Calculated properties

compound & space group & theory & colour CIELAB (L*) & colour CIELAB (a*) & colour CIELAB (b*) & colour CIELAB (C*) \\
\hline
Sc-Pd-Cu compound ScPd4Cu & C2/m & DFT (r2SCAN) & 80 & 0.00 & 2 & 2 \\
SrRuP (strontium ruthenium phosphide) & P4/nmm & r2SCAN+rVV10 & 70 & 0.00 & 13 & 13 \\